DFT results

formula; system; functional; minimum adsorbate–surface C–Ru distance [Å]; minimum adsorbate–surface H–Ru distance [Å]; longest intra-adsorbate C-C bond length [Å]; C–H bond length in the adsorbate [Å]
chd adsorbed on Ru(0001) precovered with 2.5 acac per nm²; 1.59 nm² cell, acac: acetylacetonate, chd: 1,3-cyclohexadiene; rev-vdW-DF2; 2.13; 1.78; 1.53; 1.25